We ran HSE on In₄NP₂As (P3m1, No. 156) and found that its elastic stiffness c44 is 28.58 GPa, its Poisson's ratio νH in the Hill approximation is 0.311, its theoretical Vickers hardness (Hv, empirical model) is 4.788 GPa, its speed of sound (longitudinal, polycrystalline) is 4.643 km s⁻¹, its transverse elastic wave velocity in the polycrystal is 2.432 km s⁻¹ and its elastic Debye temperature θD is 282.2 K.

We ran PET-OMAD-S (machine-learned potential) on ordered Mg₀.₅Zn₀.₅O (P-4m2, No. 115) and found that its elastic stiffness c44 is 65.50 GPa, its Poisson's ratio νH in the Hill approximation is 0.353, its speed of sound (longitudinal, polycrystalline) is 6.596 km s⁻¹, its transverse elastic wave velocity in the polycrystal is 3.147 km s⁻¹ and its elastic Debye temperature θD is 462.0 K.

We ran HSE on CaYCdAg (F-43m, No. 216) and found that its elastic stiffness c44 is 32.60 GPa, its Poisson's ratio νH in the Hill approximation is 0.283, its speed of sound (longitudinal, polycrystalline) is 3.771 km s⁻¹, its transverse elastic wave velocity in the polycrystal is 2.074 km s⁻¹ and its elastic Debye temperature θD is 232.2 K.

When In₆P₄AsSb (P3m1, No. 156) is calculated with GGA-PBEsol, the elastic stiffness c44 is 22.52 GPa, the Poisson's ratio νH in the Hill approximation is 0.297, the theoretical Vickers hardness (Hv, empirical model) is 4.175 GPa, the speed of sound (longitudinal, polycrystalline) is 4.325 km s⁻¹, the transverse elastic wave velocity in the polycrystal is 2.323 km s⁻¹ and the elastic Debye temperature θD is 256.6 K.